DFT results

[r2SCAN shifted to the HSE06 gap] ZnTiO3 in R-3c: photon energy hν at the 1 per micron onset of direct absorption = 4.07 eV, calculated absorption onset relative to the band gap = 0.07 eV, photon energy hν at the 10 per micron onset of direct absorption = 4.23 eV, direct absorption coefficient at 589 nm = 0.00 per μm, photovoltaic efficiency limit of a 0.5 μm film from direct optical transitions = 0.0 %
[r2SCAN shifted to the HSE06 gap] MnGa2SeS3 in P1: photon energy hν at the 1 per micron onset of direct absorption = 3.32 eV, calculated absorption onset relative to the band gap = 0.07 eV, photon energy hν at the 10 per micron onset of direct absorption = 3.73 eV, direct absorption coefficient at 589 nm = 0.00 per μm, photovoltaic efficiency limit of a 0.5 μm film from direct optical transitions = 2.1 %
[r2SCAN shifted to the HSE06 gap] Na3SmTb2S6 in C2/m (remark: 4f levels left out): photon energy hν at the 1 per micron onset of direct absorption = 3.89 eV, calculated absorption onset relative to the band gap = 0.74 eV, photon energy hν at the 10 per micron onset of direct absorption = 3.95 eV, direct absorption coefficient at 589 nm = 0.00 per μm, photovoltaic efficiency limit of a 0.5 μm film from direct optical transitions = 0.1 %
[r2SCAN shifted to the HSE06 gap+SOC] LaBiO2Br2 in P4mm: photon energy hν at the 1 per micron onset of direct absorption = 2.99 eV, calculated absorption onset relative to the band gap = 0.38 eV, photon energy hν at the 10 per micron onset of direct absorption = 3.50 eV, direct absorption coefficient at 589 nm = 0.00 per μm, photovoltaic efficiency limit of a 0.5 μm film from direct optical transitions = 4.0 %
[r2SCAN+rVV10 shifted to the HSE06 gap] C24H36N2O6S2 in P-1: photon energy hν at the 1 per micron onset of direct absorption = 2.95 eV, calculated absorption onset relative to the band gap = 0.01 eV, photon energy hν at the 10 per micron onset of direct absorption = 2.95 eV, direct absorption coefficient at 589 nm = 0.00 per μm, photovoltaic efficiency limit of a 0.5 μm film from direct optical transitions = 2.5 %
[r2SCAN shifted to the HSE06 gap+SOC] CsNa3I4 in Cmmm: photon energy hν at the 1 per micron onset of direct absorption = 4.10 eV, calculated absorption onset relative to the band gap = 0.06 eV, photon energy hν at the 10 per micron onset of direct absorption = 5.30 eV, direct absorption coefficient at 589 nm = 0.00 per μm, photovoltaic efficiency limit of a 0.5 μm film from direct optical transitions = 0.0 %
[r2SCAN+U shifted to the HSE06 gap] BaFeO2Br in C2/m: photon energy hν at the 1 per micron onset of direct absorption = 3.51 eV, calculated absorption onset relative to the band gap = 0.00 eV, photon energy hν at the 10 per micron onset of direct absorption = 3.77 eV, direct absorption coefficient at 589 nm = 0.00 per μm, photovoltaic efficiency limit of a 0.5 μm film from direct optical transitions = 1.1 %
[r2SCAN+rVV10 shifted to the HSE06 gap] C18H20Cl6N2Si2 in P-1: photon energy hν at the 1 per micron onset of direct absorption = 4.45 eV, calculated absorption onset relative to the band gap = 0.33 eV, photon energy hν at the 10 per micron onset of direct absorption = 4.97 eV, direct absorption coefficient at 589 nm = 0.00 per μm, photovoltaic efficiency limit of a 0.5 μm film from direct optical transitions = 0.0 %
[r2SCAN shifted to the HSE06 gap] Li2GeS3 in Cmc21: photon energy hν at the 1 per micron onset of direct absorption = 3.84 eV, calculated absorption onset relative to the band gap = 0.33 eV, photon energy hν at the 10 per micron onset of direct absorption = 4.06 eV, direct absorption coefficient at 589 nm = 0.00 per μm, photovoltaic efficiency limit of a 0.5 μm film from direct optical transitions = 0.2 %
[r2SCAN shifted to the HSE06 gap] CsAlH5As3O12 in Cc: photon energy hν at the 1 per micron onset of direct absorption = 6.12 eV, calculated absorption onset relative to the band gap = 0.36 eV, photon energy hν at the 10 per micron onset of direct absorption = 6.84 eV, direct absorption coefficient at 589 nm = 0.00 per μm, photovoltaic efficiency limit of a 0.5 μm film from direct optical transitions = 0.0 %
[r2SCAN shifted to the HSE06 gap] LiCaLaS3 in Pnma: photon energy hν at the 1 per micron onset of direct absorption = 3.22 eV, calculated absorption onset relative to the band gap = 0.46 eV, photon energy hν at the 10 per micron onset of direct absorption = 3.62 eV, direct absorption coefficient at 589 nm = 0.00 per μm, photovoltaic efficiency limit of a 0.5 μm film from direct optical transitions = 3.3 %
[r2SCAN shifted to the HSE06 gap] Ra4PbO5 in I4: photon energy hν at the 1 per micron onset of direct absorption = 3.83 eV, calculated absorption onset relative to the band gap = 0.34 eV, photon energy hν at the 10 per micron onset of direct absorption = 4.21 eV, direct absorption coefficient at 589 nm = 0.00 per μm, photovoltaic efficiency limit of a 0.5 μm film from direct optical transitions = 0.2 %
[r2SCAN+rVV10 shifted to the HSE06 gap] C8H16Br2CuN8O2 in P21/c: photon energy hν at the 1 per micron onset of direct absorption = 3.17 eV, calculated absorption onset relative to the band gap = 0.19 eV, photon energy hν at the 10 per micron onset of direct absorption = 4.29 eV, direct absorption coefficient at 589 nm = 0.00 per μm, photovoltaic efficiency limit of a 0.5 μm film from direct optical transitions = 2.3 %
[r2SCAN shifted to the HSE06 gap] Y2ScAlO6 in P21/c: photon energy hν at the 1 per micron onset of direct absorption = 6.51 eV, calculated absorption onset relative to the band gap = 0.21 eV, photon energy hν at the 10 per micron onset of direct absorption = 6.93 eV, direct absorption coefficient at 589 nm = 0.00 per μm, photovoltaic efficiency limit of a 0.5 μm film from direct optical transitions = 0.0 %
[r2SCAN+U shifted to the HSE06 gap] TlUF5 in P21/c: photon energy hν at the 1 per micron onset of direct absorption = 3.88 eV, calculated absorption onset relative to the band gap = 0.48 eV, photon energy hν at the 10 per micron onset of direct absorption = 6.91 eV, direct absorption coefficient at 589 nm = 0.00 per μm, photovoltaic efficiency limit of a 0.5 μm film from direct optical transitions = 0.6 %
[r2SCAN+rVV10 shifted to the HSE06 gap] C12H8CdI2N2 in C2/c: photon energy hν at the 1 per micron onset of direct absorption = 3.21 eV, calculated absorption onset relative to the band gap = 0.17 eV, photon energy hν at the 10 per micron onset of direct absorption = 3.83 eV, direct absorption coefficient at 589 nm = 0.00 per μm, photovoltaic efficiency limit of a 0.5 μm film from direct optical transitions = 2.9 %